NbNi2Mg (space group P4/mmm) was studied in HSE, where its calculated Eg equals 0.00 eV. Bi4Te4SeS (space group P2/m) was studied in HISS, where its calculated Eg equals 0.89 eV.